First-principles data

Task: estimate the rev-vdW-DF2 result for CuCl adsorbed on Al-terminated θ-CuAl2(001) (remark: some starts fell apart, so it may be short-lived).
Answer: adsorption zero-point energy difference, adsorbed minus free state 0.03 eV, q_ads (Bader) -1.30 e, adsorption-induced work function change at a coverage of one adsorbate per 1.46 nm² 0.29 eV and top harmonic vibrational frequency of the adsorbed species 263 1/cm

Q: What does rev-vdW-DF2 give for Al(CH2CHCH2)Cl2 adsorbed on Al/Ir-terminated IrAl(110)?
A: The adsorption zero-point energy difference, adsorbed minus free state is 0.03 eV, the q_ads (Bader) is -0.05 e, the adsorption-induced work function change at a coverage of one adsorbate per 1.02 nm² is 0.19 eV and the top harmonic vibrational frequency of the adsorbed species is 3059 1/cm.

Q: What does rev-vdW-DF2 give for CH3CHCH2 on Si-terminated tetragonal WSi2(112)?
A: The adsorption zero-point energy difference, adsorbed minus free state is 0.05 eV, the q_ads (Bader) is -1.15 e, the adsorption-induced work function change at a coverage of one adsorbate per 1.24 nm² is -0.30 eV and the top harmonic vibrational frequency of the adsorbed species is 2990 1/cm.

Q: What does rev-vdW-DF2 give for Al(N(CH3)2)(CH3)2 adsorbed on Al-terminated Al3Ti(110) (remark: some starts fell apart, so it may be short-lived)?
A: The adsorption zero-point energy difference, adsorbed minus free state is 0.04 eV, the q_ads (Bader) is -0.91 e, the adsorption-induced work function change at a coverage of one adsorbate per 1.4 nm² is -0.39 eV and the top harmonic vibrational frequency of the adsorbed species is 3007 1/cm.

Task: estimate the rev-vdW-DF2 result for the Zn(C2H5)F adsorbate on Rh(111) (remark: some starts fell apart, so it may be short-lived).
Answer: adsorption zero-point energy difference, adsorbed minus free state -0.03 eV, q_ads (Bader) -0.12 e, adsorption-induced work function change at a coverage of one adsorbate per 1.01 nm² -0.23 eV and top harmonic vibrational frequency of the adsorbed species 3004 1/cm

Q: What does rev-vdW-DF2 give for Zn(C2H5)(acac) adsorbed on Co(0001) (acac: acetylacetonate) (remark: a bond is so stretched that an adsorbate may be little more than its pieces; some starts fell apart, so it may be short-lived)?
A: The adsorption zero-point energy difference, adsorbed minus free state is -0.1 eV, the q_ads (Bader) is -0.86 e, the adsorption-induced work function change at a coverage of one adsorbate per 1.33 nm² is -0.71 eV and the top harmonic vibrational frequency of the adsorbed species is 3054 1/cm.

Task: estimate the rev-vdW-DF2 result for TiI4 on the Si/Ti-terminated (0001) surface of Ti5Si3 (remark: the program warned about an electronic state; some starts fell apart, so it may be short-lived).
Answer: adsorption zero-point energy difference, adsorbed minus free state 0.01 eV, q_ads (Bader) -0.83 e, adsorption-induced work function change at a coverage of one adsorbate per 1.44 nm² -0.08 eV and top harmonic vibrational frequency of the adsorbed species 254 1/cm

Q: What does rev-vdW-DF2 give for Ir(CH2CHCH2)3 adsorbed on Ir(211)?
A: The adsorption zero-point energy difference, adsorbed minus free state is -0.1 eV, the q_ads (Bader) is -0.21 e, the adsorption-induced work function change at a coverage of one adsorbate per 1.82 nm² is -0.89 eV and the top harmonic vibrational frequency of the adsorbed species is 3095 1/cm.

Q: What does rev-vdW-DF2 give for chd adsorbed on Mo(110) (chd: 1,3-cyclohexadiene)?
A: The adsorption zero-point energy difference, adsorbed minus free state is -0.1 eV, the q_ads (Bader) is -1.02 e, the adsorption-induced work function change at a coverage of one adsorbate per 1.12 nm² is -0.84 eV and the top harmonic vibrational frequency of the adsorbed species is 2948 1/cm.

Q: What does rev-vdW-DF2 give for CH2CCCCH2 on the Co/Si-terminated (110) surface of CoSi2?
A: The adsorption zero-point energy difference, adsorbed minus free state is 0.1 eV, the q_ads (Bader) is -2.17 e, the adsorption-induced work function change at a coverage of one adsorbate per 1.21 nm² is -0.33 eV and the top harmonic vibrational frequency of the adsorbed species is 3097 1/cm.

Q: What does rev-vdW-DF2 give for the Si-terminated C49-TiSi2(021) slab (cell edges a < c < b) with adsorbed SiCl3I?
A: The adsorption zero-point energy difference, adsorbed minus free state is 0.02 eV, the q_ads (Bader) is -0.04 e, the adsorption-induced work function change at a coverage of one adsorbate per 1.36 nm² is -0.03 eV and the top harmonic vibrational frequency of the adsorbed species is 576 1/cm.

Q: What does rev-vdW-DF2 give for CH3I adsorbate on Si-terminated RhSi(011) with the MnP structure (lattice axes b < a < c)?
A: The adsorption zero-point energy difference, adsorbed minus free state is 0.01 eV, the q_ads (Bader) is 0.09 e, the adsorption-induced work function change at a coverage of one adsorbate per 1.58 nm² is -0.42 eV and the top harmonic vibrational frequency of the adsorbed species is 3103 1/cm.